| compound | symmetry | system | functional | remark | result |
|---|---|---|---|---|---|
| CuCl(110) | - | ligand transfer Cl* + Hdmae → dmae* + HCl (dmae = 2-dimethylaminoethoxide), which hands dmae to a top Cu atom (originally bonded to 3 Cl), 1.60 nm² cell | RPBE//r²SCAN+rVV10 | not checked against measurements; the whole slab distorted, so it may not be the real surface | reaction energy from the separated reactants to the adsorbed products, before desorption 1.91 eV; reaction energy from the separated reactants to the separated products, in the surface's lowest form found 1.11 eV |
| Pt(MeCp)Me3 adsorbed on fluorinated bixbyite In2O3(111), with 3.4 bridging F per nm² | - | coverage 0.56 per nm², intact | r²SCAN+rVV10 | not checked against measurements | adsorption energy (negative if bound) -1.27 eV |
| a Ge dangling bond (backed by three Ge) with added F near the interface of GeO2 on Ge(001) (model 2) | - | 0.0 Å into the Ge from interface 2 | HSE | one site in one model; the site was built around H, so may be tight; a lower structure may be missing; not checked against measurements | E<sub>b</sub> (positive if bound) vs. F_i at a depth of 8.8 Å in Ge, at E<sub>F</sub> = E<sub>v</sub>(Ge) 1.84 eV; BE vs. interstitial F at depth 8.8 Å in Ge (E<sub>F</sub> at Ge midgap, positive = bound) 1.41 eV; binding energy E<sub>b</sub> vs. F_i located 8.8 Å into the Ge (E<sub>F</sub> at the Ge CBM, positive = bound) 0.74 eV |
| MoSi2 | I4/mmm | interstitial B, most stable site, B next to 4 Si and 4 Mo | r²SCAN | - | partial charge on boron from Bader analysis -2.16 e; volume of the B atom's Bader basin 11.8 Å^3 |